Pb on the Si site (PbSi) (site 5 of 6) in trigonal Si₃GeSn₂ (space group No. 156) (1 out of 18) was studied in HSE06 (remark: doubtful: it includes the strain energy of another functional's geometry), where its substitutional energy equals 0.9 eV. Within r2SCAN, Y4Hf2As3P3 (space group Cm) is found to have a crystallographic density Dx of 6.547 g/cc, a mean distance to the closest neighbouring atom of 2.755 angstrom, an a-axis lattice constant of 20.60 angstrom, a cell parameter along the b axis of 3.939 angstrom, a unit-cell parameter c of 6.827 angstrom and a lattice angle β of the conventional cell of 109.3 °. monoclinic In₅AlAs₂P₂Sb₂ (space group No. 6) was studied in PET-OMAD-S (machine-learned potential), where its ΔHf equals -0.2 eV/atom. K on the Sr site (KSr) (site 2 of 2) in trigonal Sr₃Fe₂CoO₉ (space group No. 164) (1 out of 9) was studied in HSE06 (remark: doubtful: it includes the strain energy of another functional's geometry), where its substitutional energy equals 4.5 eV. Br on the Se site (BrSe) in monoclinic Cd₃SeTe₂ (space group No. 9) (1 out of 6) was studied in HSE06, where its theoretical largest spacing between adjacent energy levels near the Fermi level equals 1.327 eV and its theoretical E_gap (HOMO-LUMO) equals 0.000 eV. The (101̄0) surface of trigonal Fr₂BiF₆ (space group No. 164) (11.4 Å slab) was studied in HSE06, where its theoretical band-gap energy equals 0.0 eV. Within r2SCAN, trigonal PdTl₂F₆ (space group No. 164) is found to have a hole effective mass (harmonic mean over directions) of 1.582 m0. Within HSE06, InSn (space group P-6m2) is found to have a theoretical band-gap energy of 0.0 eV. Measurements on InSn (phase not stated) find a band gap of 0 eV (a metal, no gap). Within HSE03, the (11-20) surface of HfZr2NbN4 (space group R3m) (7.9 Å film) (remark: doubtful: it includes the strain energy of another functional's geometry) is found to have a surface energy σ of 2.7 J/m2. The (112̄0) surface of rhombohedral Ga₃B₂P₃Sb₂ (space group No. 160) (5.6 Å slab) was studied in r2SCAN, where its mean distance to the closest neighbouring atom equals 2.177 angstrom, its film thickness (nucleus to nucleus) equals 5.097 angstrom and its shortest interatomic contact equals 1.682 angstrom. A neutral Mg-on-La antisite in MgLa2VO6 (space group R-3) (30-atom cell) was studied in TASK, where its net spin magnetisation per cell equals 2 Bohr magnetons and its largest atomic spin magnetic moment equals 1.029 Bohr magnetons. Within MACE-MPA-0 (machine-learned potential), Zn on the In site (ZnIn) in monoclinic Na₅InS₄ (space group No. 11) (1 out of 4) is found to have a substitutional energy of 0.5 eV. Within r2SCAN, tetragonal WMn₂Ga (space group No. 123) (remark: doubtful) is found to have a minimum optical phonon frequency ω_min at the Γ point (imaginary modes negative) of 139.2 1/cm. A sheet of triclinic NbSe₂IBr (space group No. 2) (4 ML) was studied in r²SCAN+D3(BJ), where its theoretical band-gap energy equals 1.2 eV. A neutral Ir vacancy (VIr) in trigonal SrLaIr (space group No. 156) (supercell of 27 atoms) was studied in r2SCAN, where its avg. 1NN radial relaxation around the defect (+ outward, − inward) equals 0.112 angstrom and its largest host-atom relaxation distance equals 0.158 angstrom. Se on the S site (SeS) (next to 3 Ba, 2 Ca and 1 Sr) in monoclinic Ba₂SrCaS₄ (space group No. 10) (6.25% Se-doped) was studied in HSE06, where its theoretical largest spacing between adjacent energy levels near the Fermi level equals 3.082 eV and its theoretical E_gap (HOMO-LUMO) equals 3.082 eV. orthorhombic Ti₂Cu₃Al (space group No. 65) was studied in PBEsol, where its magnetic moment equals 0.2 μB/atom. Within HSE06, the (001) surface of Ag4Zn (space group C2/m) (9.0 Å film) is found to have a work function Φ of 4.0 eV. The (0 1 0) surface of monoclinic Sc₂AlNbO₇ (space group No. 8) (4.4 Å slab) was studied in vdW-DF3-opt1, where its theoretical smallest valence-to-conduction band gap at the same k-point equals 3.409 eV. Within LDA, the (1 0 0) surface of tetragonal GaAl₂P₂Sb (space group No. 119) (4.0 Å slab) is found to have a CBM depth below vacuum of 3.9 eV. Within r2SCAN, Zr on the Hf site (ZrHf) in orthorhombic BaPbHf₂O₆ (space group No. 38) (1 out of 6) is found to have an a-axis lattice constant of 8.321 angstrom, a cell parameter along the b axis of 5.881 angstrom, a unit-cell parameter c of 5.936 angstrom, a mean dopant-site bond length (CN = 6) of 2.104 angstrom and a lattice volume change on a per-atom basis of 0.442 %. Within HSE06, a (001) film of Ag₈Zn₂Ga (approximately 12 Å thick, indexed in the ordered unit cell, with Mg on the outermost Ag sites) is found to have a work function Φ of 3.5 eV. Bi on the Se site (BiSe) (site 9 of 9) in monoclinic Ta₄MoSSe₉ (space group No. 8) (1 out of 27) was studied in rVV10, where its density of states N(E) averaged over approximately EF ± 0.4 eV equals 0.681 states/eV per atom. Sr3YIr8 (space group Cm) was studied in r2SCAN, where its a-axis lattice constant equals 9.391 angstrom, its cell parameter along the b axis equals 5.422 angstrom and its unit-cell parameter c equals 9.356 angstrom. Within OFR2, the (101̄0) surface of hexagonal Pd₆Sn₂Si (space group No. 189) (6.0 Å slab) is found to have a density of states N(E) averaged over approximately EF ± 0.2 eV of 0.337 states/eV per atom. O on the B site (OB) in AlB2-type YB₂ (1 out of 16) was studied in BEEF-vdW, where its density of states N(E) averaged over approximately EF ± 0.4 eV equals 0.279 states/eV per atom. Within PBEsol, Zr3TiV6Ir2 (space group R3m) is found to have a density of states N(E) averaged over approximately EF ± 0.4 eV of 0.866 states/eV per atom, a GH of 72.19 GPa, an E_Hill of 192.6 GPa, a highest Γ-point phonon frequency of the simulation cell of 362.9 1/cm, a mixing energy relative to Zr₂V₃Ir and Ti₂V₃Ir in the R3̄m structure of 5.926 meV atom⁻¹ and a polycrystalline Poisson's ratio ν (Hill average) of 0.334. Within PBEsol, cubic TiAuZn₂ (space group No. 225) is found to have a C44 of 79.37 GPa, a polycrystalline Poisson's ratio ν (Hill average) of 0.355, a longitudinal wave velocity of the polycrystalline aggregate of 4.387 km s⁻¹, a transverse sound velocity vt of the polycrystalline aggregate of 2.078 km s⁻¹ and an elastic Debye temperature θD of 283.7 K. Within HSE12, Nb on the Pt site (NbPt) in monoclinic Sr₃CuPtO₆ (space group No. 15) (1 out of 4) (remark: not the ground state) is found to have a theoretical E_gap (HOMO-LUMO) of 0.166 eV, a net spin magnetisation per cell of 3 Bohr magnetons and a largest atomic spin magnetic moment of 0.747 Bohr magnetons. Within r²SCAN+rVV10, the (1 1 0) surface of orthorhombic MnCoO₄ (space group No. 74) (8.0 Å slab) (remark: doubtful: the run may have ended in a false, metastable or unconverged electronic or spin state) is found to have a largest atomic spin magnetic moment of 2.629 Bohr magnetons. A neutral P vacancy (site 6 of 6) in In7AlP6As2 (space group R3m) (48-atom cell) was studied in HSE06, where its theoretical E_gap (HOMO-LUMO) equals 0.000 eV and its largest atomic spin magnetic moment equals 0.117 Bohr magnetons. The (1 0 0) surface of tetragonal LaAu₂GaSi (space group No. 129) (6.5 Å slab) was studied in PET-MAD-S 1.6 (machine-learned potential), where its surface energy σ equals 1.2 J/m2.